{"compound": "amorphous-phase InGaZnO4", "system": "O atom (bonded to 2 Ga and 1 Zn; to 1 In, 1 Ga and 1 Zn without the defect; 3.59 Å from the defect) at an O vacancy (charge 0; the missing O was bonded to 1 In and 2 Ga; nearest metals Ga at 1.9 Å, In at 2.2 Å, Ga at 3.0 Å, In at 3.0 Å and Zn at 3.5 Å)", "method": "r²SCAN", "remark": "not checked against measurements; a learned potential made the glass; includes a lasting rearrangement of the glass; with the core hole its sign may differ", "initial-state O 1s binding-energy shift (relative to its element's mean in the defect-free film) [eV]": 0.16, "initial-state O 1s binding-energy shift (relative to the same atom without the defect) [eV]": 0.31}